[r2SCAN] HfNbO₄ [No. 113], V_Hf⁰, supercell size: 24 atoms: average nearest-neighbor outward relaxation at the defect site = 0.176 angstrom, largest displacement of a host atom = 0.265 angstrom
[r2SCAN] CeCu2Si2 [I4/mmm], neutral Cu vacancy, 25-atom cell: average nearest-neighbor outward relaxation at the defect site = -0.049 angstrom, largest displacement of a host atom = 0.066 angstrom
[PBEsol] Ag₆TeO₈ [No. 148], V_Ag⁰, supercell size: 30 atoms: average nearest-neighbor outward relaxation at the defect site = 0.085 angstrom, largest displacement of a host atom = 0.173 angstrom
[r2SCAN] La₂Rh₃GaSi₄ [No. 115], V_Si⁰ (site 3 of 3), supercell size: 30 atoms: average nearest-neighbor outward relaxation at the defect site = -0.026 angstrom, largest displacement of a host atom = 0.562 angstrom